Crystal & System & Theory & Remark & Segregation energy from a substitutional site in bulk HfO2 (negative if bound) [eV] \\
\hline
Si at a Hf site in the (101) twin boundary of the monoclinic HfO2 polymorph & substituting for Hf 1.6 Å from the boundary plane, charge 0, one solute atom per 0.82 nm² & r2SCAN meta-GGA & not checked against measurements & -1.15 \\